Formula; Space group; Case; Theory; Result
ordered ZnS0.5Se0.5; R3m; -; DFT (PBEsol); lowest optical phonon at the zone centre (negative if imaginary) 60.92 cm⁻¹
RbLiTa2O6; R3m; -; MACE-MPA-0 (machine-learned potential); lowest optical phonon at the zone centre (negative if imaginary) 67.52 cm⁻¹
La4Mn3FeSi4; Pmm2; -; PET-OMat-S (machine-learned potential); lowest optical phonon at the zone centre (negative if imaginary) 72.71 cm⁻¹
ordered Mg0.5Zn0.5O; R-3m; -; DFT (PBE); lowest optical phonon at the zone centre (negative if imaginary) 183.4 cm⁻¹
ZrNi3; Pm-3m; -; EAM (force field); lowest optical phonon at the zone centre (negative if imaginary) 130.4 cm⁻¹
Sr2TiSnO6; I4/m; at 8 GPa; DFT (PBE); "lowest optical phonon at the zone centre (negative if imaginary) -29.30 cm⁻¹; mean electronic relative permittivity 4.901; long-wavelength refractive index (mean over directions) 2.214; birefringence (extraordinary less ordinary index) 0.020"
AgRu3; Pm-3m; -; DFT (PBEsol); lowest optical phonon at the zone centre (negative if imaginary) 96.69 cm⁻¹
TiHf2VO8; Pmmm; -; PET-OMat-S (machine-learned potential); lowest optical phonon at the zone centre (negative if imaginary) -192.3 cm⁻¹
rocksalt ZrN; -; (001) plane strained biaxially by +0.75%; PET-MAD-S 1.6 (machine-learned potential); lowest optical phonon at the zone centre (negative if imaginary) 454.7 cm⁻¹
MgLu2TiO6; P4/mmm; -; SevenNet-l3i5 (machine-learned potential); lowest optical phonon at the zone centre (negative if imaginary) -209.2 cm⁻¹
K4SbVO6; P3; -; MACE-MPA-0 (machine-learned potential); lowest optical phonon at the zone centre (negative if imaginary) -138.8 cm⁻¹
SnO; -; freestanding sheet, +1% equibiaxial in-plane strain; DFT (PBE); lowest optical phonon at the zone centre (negative if imaginary) 101.6 cm⁻¹